Simulation summary

N adatom on Ir(111) precovered with 3.9 NH per nm² (in-plane cell area 1.03 nm²) was studied in rev-vdW-DF2 (remark: the layer rearranges into a lower form than its reference; the search may have missed a lower arrangement of the layer), where its closest N(ads)–Ir(surf) contact equals 1.95 Å. N₂(ads) on IrAl(110) with Al/Ir termination was studied in rev-vdW-DF2, where its closest N(ads)–Ir(surf) contact equals 1.95 Å and its d(N–N) in the adsorbate equals 1.12 Å.